Calculations on the gas-phase reaction AsH2(SH) → AsH + H2S with ωB97M-V//PBE0-D3(BJ) (remark: not checked against measurements) yield a reaction enthalpy ΔH$_{r}$ at T = 298 K of 159.9 kJ mol⁻¹, a reaction Gibbs energy, Δ$_{r}$G, at T = 298 K and p = 1 bar of 121 kJ mol⁻¹, a reaction Gibbs energy, Δ$_{r}$G, at T = 500 K and p = 1 bar of 94 kJ mol⁻¹ and a reaction Gibbs energy, Δ$_{r}$G, at T = 700 K and p = 1 bar of 67 kJ mol⁻¹.

With ωB97M-V//PBE0-D3(BJ), we obtain for the gas-phase reaction Cd(OMe)2 → CdH(OMe) + HCHO (remark: not checked against measurements) a reaction enthalpy ΔH$_{r}$ at T = 298 K of 62.0 kJ mol⁻¹, a reaction Gibbs energy, Δ$_{r}$G, at T = 298 K and p = 1 bar of 18 kJ mol⁻¹, a reaction Gibbs energy, Δ$_{r}$G, at T = 500 K and p = 1 bar of -13 kJ mol⁻¹ and a reaction Gibbs energy, Δ$_{r}$G, at T = 700 K and p = 1 bar of -45 kJ mol⁻¹.

With CCSD(T)//PBE0-D3(BJ), we obtain for the gas-phase reaction AlHBr2 → AlBr2 + H (remark: not checked against measurements) a reaction enthalpy Δ$_{r}$H at T = 298 K of 347.2 kJ mol⁻¹.

With PBE0-D3(BJ), we obtain for the gas-phase reaction CH2CHOH → CH2CO + H2 (remark: not checked against measurements) a reaction enthalpy Δ$_{r}$H at T = 298 K of 82.1 kJ mol⁻¹ and a reaction entropy at 298 K and 1 bar of 116 J/(mol K).

With r2SCAN+rVV10//PBE0-D3(BJ), we obtain for the gas-phase reaction CH3NC(CH3)NCH2 → CH3C(N)NCH2 + CH3 (remark: not checked against measurements) a reaction enthalpy Δ$_{r}$H at T = 298 K of 287.9 kJ mol⁻¹.

Calculations on the gas-phase reaction HfCp2Cl2 + SiF(OH)(OSiH3)2 → Hf(OSiF(OSiH3)2)Cp2Cl + HCl (second reactant: a molecular model of a silanol beside a fluoride; surface modeled: silica) with PW6B95-D3(BJ)//ωB97X-D3(BJ) (remark: not checked against measurements) yield an enthalpy change of the reaction at 298 K of -7.4 kJ mol⁻¹.

With rev-vdW-DF2//PBE0-D3(BJ), we obtain for the gas-phase reaction AlHCl2 → AlHCl + Cl (remark: not checked against measurements) a reaction enthalpy Δ$_{r}$H at T = 298 K of 474.1 kJ mol⁻¹.

Calculations on the gas-phase reaction InBr3 + HF → InFBr2 + HBr with ωB97M(2)//PBE0-D3(BJ) (remark: not checked against measurements) yield a reaction enthalpy ΔH$_{r}$ at T = 298 K of 73.3 kJ mol⁻¹.